crystal & space group & case & functional & remark & lowest antisite pair formation energy [eV] \\
\hline
NbFeSn & Pnma & - & r2SCAN & - & 0.56 \\
CuInHfS3 & Cmcm & elements: metals & r2SCAN & - & 1.89 \\
Sb2TeS2 & R3m & - & r2SCAN+rVV10 & - & 0.86 \\
MgZn3 & P63/mmc & - & r2SCAN & - & 0.43 \\
TaCo & Pm-3m & elements: metals & r2SCAN & - & 2.22 \\
Fe20Ge3B6 & Fm-3m & elements: metals & r2SCAN & - & 0.45 \\
CoSi4 & I41/amd & elements: metals & r2SCAN & - & 2.45 \\
W3TeS5 & Pnma & - & r2SCAN & - & 9.27 \\
A15 W3Si & Pm-3n & elements: metals & r2SCAN & - & 2.05 \\
YScSi & I4/mmm & elements: metals & PBEsol & - & 0.75 \\
CuZnScO3 & R3m & elements: metals & HSE06 & - & 1.24 \\
half-Heusler NbRuSb & - & elements: metals & r2SCAN & - & 3.45 \\
Zr4Ni2In5 & P2/m & - & r2SCAN & another defect is cheaper & 1.97 \\
MgZr2N & R-3m & - & r2SCAN & - & 1.60 \\
LaFe3Pt2 & P6/mmm & elements: metals & r2SCAN & - & 0.56 \\
CoAsS & P213 & - & r2SCAN & - & 4.60 \\
MoBe2 & Fd-3m & elements: metals & r2SCAN & - & 4.61 \\
TiFeSn & F-43m & elements: metals & r2SCAN & - & 2.14 \\
Fe2Co3Al & P-3m1 & elements: metals & r2SCAN & - & 0.16 \\
PaIrSn & F-43m & elements: metals & r2SCAN & - & 2.96 \\
FrTh2As3 & P-3m1 & elements: metals & r2SCAN+rVV10 & - & 5.08 \\
half-Heusler HfPtGe & - & elements: metals & r2SCAN & - & 4.24 \\
BaInGeF & P4/nmm & - & r2SCAN+rVV10 & - & 0.93 \\
LiNiVO4 & Pnma & - & r2SCAN+U & - & 0.35 \\